amorphous Ga-Zn mixed oxide with a molar Ga-to-Zn ratio of 5:1, Ga atom (neighbours O at 1.83, 1.84, 1.86 and 1.87 Å; nearest metal Ga at 2.88 Å; 2.1 Å from the defect) at an O vacancy (charge +2; the missing O was bonded to 4 Ga; nearest metals Ga at 2.0 Å, Ga at 2.1 Å, Ga at 2.3 Å, Ga at 2.4 Å and Ga at 3.6 Å) | r2SCAN (remark: such values missed their lab check; a learned potential made the glass) | C_Q(⁷¹Ga) 15.3 MHz | electric field gradient asymmetry parameter 0.72
amorphous 1:4:1 indium-gallium-zinc oxide, Ga atom (bonded to 4 O; 3.56 Å from the defect) at an O vacancy with one H 2.5 Å away (charge +1; as H on metal; the missing O was bonded to 3 Ga; the metals nearest to the vacant site are Ga at 1.8 Å, Ga at 2.2 Å, Ga at 2.3 Å, Zn at 2.8 Å and Ga at 3.1 Å) | r2SCAN (remark: such values missed their lab check; a learned potential made the glass; the sign means little, as η is near 1) | C_Q(⁷¹Ga) -14.3 MHz | electric field gradient asymmetry parameter 0.92
amorphous In-Ga mixed oxide with a molar In-to-Ga ratio of 3:1, Ga atom (bonded to 4 O at 1.81 to 1.86 Å) (the 3rd highest in coupling of 3 such), pristine, quenched model 7 | HSE06 on r2SCAN geometries (remark: such values missed their lab check; a learned potential made the glass) | C_Q(⁷¹Ga) -12.3 MHz
amorphous In-Ga mixed oxide with a molar In-to-Ga ratio of 1:5, Ga atom (bonded to 4 O; 2.97 Å from the defect) at interstitial H (charge -1; as H on metal; nearest metals In at 1.7 Å, Ga at 2.3 Å, Ga at 2.7 Å, Ga at 2.9 Å and Ga at 3.0 Å) | r2SCAN (remark: such values missed their lab check; a learned potential made the glass; usually not the lowest form at this charge; includes a lasting rearrangement of the glass) | C_Q(⁷¹Ga) -23.1 MHz | electric field gradient asymmetry parameter 0.72